Calculated properties

crystal	symmetry	case	functional	remark	formation energy [eV]
rhombohedral In₆GaN₂As₅	R3m	neutral native gallium interstitial (Gaᵢ), relative to the pure elements, supercell of 42 atoms	WC	doubtful: it includes the strain energy of another functional's geometry	-0.08